Computed values

| crystal | symmetry | case | functional | result |
|---|---|---|---|---|
| tetragonal CaAg2O4 | I41/a | - | r²SCAN+U | relative weight of four-phonon processes in the scattering of heat-conducting phonons at 300 K (r2SCAN+U Boltzmann transport) 4.0 %; gain in phonon thermal conductivity at 300 K with a single isotope per element (r2SCAN with a Hubbard U) 0.8 % |
| cubic spinel cobalt ferrite | - | temperature: 300 | r²SCAN+U | relative weight of four-phonon processes in the scattering of heat-conducting phonons at 300 K (r2SCAN+U Boltzmann transport) 4.7 %; MFP above which phonons contribute half of κL at 300 K from the Boltzmann transport equation with r²SCAN+U 165.8 nm |
| O'3-NaNiO2 | C2/m | temperature: 300 | r²SCAN+U | relative weight of four-phonon processes in the scattering of heat-conducting phonons at 300 K (r2SCAN+U Boltzmann transport) 8.2 %; MFP above which phonons contribute half of κL at 300 K from the Boltzmann transport equation with r²SCAN+U 18.5 nm |
| scheelite-type barium tungstate | - | - | r²SCAN+U | relative weight of four-phonon processes in the scattering of heat-conducting phonons at 300 K (r2SCAN+U Boltzmann transport) 9.1 % |